Computed values

OFR2 predicts that GaNi2S4 (Fd-3m) has a density of states within about 0.4 eV of the Fermi level of 0.703 states/eV per atom.